1. O_i defect in amorphous In-Ga-Zn oxide, cation ratio In:Ga:Zn = 1:1:2, mean across sites: DD-PBE0 (remark: a learned potential made the glass; not checked against measurements; it may sooner change its charge at most sites; a lower hop is often missed) lowest single-hop barrier (charge 0, the O-O bond passes to another pair of O) 1.53 eV
2. substitutional F on the O site in amorphous In-Ga-O (In:Ga = 1:1), mean over 6 sites with 1 In + 1 Ga around the defect's anion: HSE06 (remark: a learned potential made the glass; not checked against measurements; a lower hop is often missed; one hop doesn't show how mobile it is) minimum single-hop activation energy for F migration, q = +1 1.53 eV
3. O vacancy holding one H in amorphous In-Ti oxide (In:Ti = 5:1), mean across sites: DD-PBE0 (remark: a learned potential made the glass; not checked against measurements; in r2SCAN it would probably ionise first at some sites) lowest single-hop barrier from metal-bound H to hydroxyl, charge state +1 1.13 eV, E_a,min of a single metal-to-metal H hop, q = +1 1.38 eV
4. a-In-Si-O (In:Si = 14:1) containing an H_i defect, mean across sites: r2SCAN (remark: a learned potential made the glass; not checked against measurements) lowest single-hop barrier for proton transfer to another O, charge +1 0.59 eV
5. V_O in a-In-Sn-Zn-O (In:Sn:Zn = 4:1:1), mean across sites: r2SCAN (remark: a learned potential made the glass; not checked against measurements) lowest single-hop vacancy migration barrier, charge +2 0.62 eV
6. V_O in a-In-Si-Zn-O (In:Si:Zn = 3:1:2), mean across sites: DD-PBE0 (remark: a learned potential made the glass; not checked against measurements; in r2SCAN it would probably ionise first at most sites; a larger cell would probably lower r2SCAN's barrier at most sites) lowest single-hop vacancy migration barrier, charge 0 1.75 eV
7. molecular O2 trapped interstitially in an amorphous In/Ga/Zn oxide, In:Ga:Zn = 1:2:1, mean over sites next to voids: DD-PBE0 (remark: a learned potential made the glass; not checked against measurements; it may sooner change its charge at most sites; a lower hop is often missed; one hop doesn't show how mobile it is; the sites that gave a value needn't be typical) minimum activation energy for a single O2 diffusion jump in the 0 charge state 2.18 eV
8. F_i defect in amorphous In-Ga-Zn oxide, cation ratio In:Ga:Zn = 3:2:1, mean across sites: HISS (remark: a learned potential made the glass; not checked against measurements; a lower hop is often missed; one hop doesn't show how mobile it is) minimum single-hop activation energy for F migration, q = -1 1.04 eV
9. molecular N2 trapped interstitially in an amorphous In/Ga/Zn oxide, In:Ga:Zn = 10:1:1, mean over sites next to voids: HSE06 (remark: a learned potential made the glass; not checked against measurements; a lower hop is often missed; one hop doesn't show how mobile it is) minimum activation energy for a single N2 diffusion jump in the 0 charge state 1.31 eV
10. interstitial O in amorphous In-Ga-Zn oxide (In:Ga:Zn = 3:1:2), mean over sites: HSE06 (relaxed in HSE06) (remark: a learned potential made the glass; not checked against measurements; it may sooner change its charge at most sites; a lower hop is often missed) lowest single-hop barrier (charge 0, the O-O bond passes to another pair of O) 1.39 eV
11. interstitial H in amorphous In-Ge oxide (In:Ge = 5:1), mean over sites: r2SCAN (remark: a learned potential made the glass; not checked against measurements) lowest single-hop barrier for proton transfer to another O, charge +1 0.65 eV
12. interstitial O in a-InGaZnO4 at a reduced density of 5.53 g/cm³, mean across sites: HISS (remark: a learned potential made the glass; not checked against measurements; it may sooner change its charge at some sites; a lower hop is often missed) lowest single-hop barrier (charge -2, the spare oxide ion moves on) 1.06 eV
13. substitutional Cl on the O site in amorphous In-Ga-O (In:Ga = 1:5), mean across sites: DD-PBE0 (remark: a learned potential made the glass; not checked against measurements; a lower hop is often missed; one hop doesn't show how mobile it is; the sites that gave a value needn't be typical) minimum single-hop activation energy for Cl migration, q = +1 2.11 eV
14. fluorine-on-oxygen substitutional defect in Ga2O3 (amorphous), mean across sites: HSE06 (remark: a learned potential made the glass; not checked against measurements; a lower hop is often missed; one hop doesn't show how mobile it is) minimum single-hop activation energy for F migration, q = +1 1.39 eV
15. V_O in a-In-W-Zn-O (In:W:Zn = 3:1:2), mean across sites: r2SCAN (remark: a learned potential made the glass; not checked against measurements) lowest single-hop vacancy migration barrier, charge +2 0.62 eV
16. (N2)_i in a-GaZnO (Ga:Zn = 2:1), mean over sites next to voids: HSE06 (remark: a learned potential made the glass; not checked against measurements; a lower hop is often missed; one hop doesn't show how mobile it is) minimum activation energy for a single N2 diffusion jump in the 0 charge state 1.41 eV
17. a-Sn-Zn-O (Sn:Zn = 1:2) containing an H_i defect, mean across sites: DD-PBE0 (remark: a learned potential made the glass; not checked against measurements) lowest single-hop barrier for proton transfer to another O, charge +1 0.64 eV
18. a-Sn-Zn-O (Sn:Zn = 2:1) containing an H_i defect, mean across sites: HISS (remark: a learned potential made the glass; not checked against measurements; in r2SCAN it would probably ionise first at most sites; a larger cell would probably lower r2SCAN's barrier at some sites) E_a,min of a single metal-to-metal H hop, q = -1 0.92 eV
19. two H sitting in one O vacancy of amorphous In-Ga-Zn oxide having In:Ga:Zn = 1:3:6, mean across sites: DD-PBE0 (remark: a learned potential made the glass; not checked against measurements; a larger cell would probably lower r2SCAN's barrier at some sites) lowest energy barrier for two metal-bonded hydrogen atoms to combine into H2 in a single hop (charge state 0) 1.29 eV
20. interstitial H in amorphous In-Y oxide (In:Y = 5:1), mean over sites: HISS (remark: a learned potential made the glass; not checked against measurements) lowest single-hop barrier for proton transfer to another O, charge +1 0.72 eV
21. Cl_O in amorphous In-Ga-Zn-O (In:Ga:Zn = 3:1:1), mean across sites: DD-PBE0 (remark: a learned potential made the glass; not checked against measurements; a lower hop is often missed; one hop doesn't show how mobile it is) minimum single-hop activation energy for Cl migration, q = +1 1.76 eV
22. H_i defect in amorphous Ga-Sn-Zn oxide, cation ratio Ga:Sn:Zn = 1:2:4, mean across sites: HSE06 (remark: a learned potential made the glass; not checked against measurements; a larger cell would probably lower r2SCAN's barrier at some sites) lowest single-hop barrier from metal-bound H to hydroxyl, charge state -1 0.90 eV
23. a-In-Ga-O (In:Ga = 3:1) containing an F_i defect, mean across sites: DD-PBE0 (remark: a learned potential made the glass; not checked against measurements; a lower hop is often missed; one hop doesn't show how mobile it is) minimum single-hop activation energy for F migration, q = -1 0.94 eV
24. interstitial H in amorphous Sn-Zn oxide (Sn:Zn = 1:1), mean over sites: DD-PBE0 (remark: a learned potential made the glass; not checked against measurements) lowest single-hop barrier for proton transfer to another O, charge +1 0.70 eV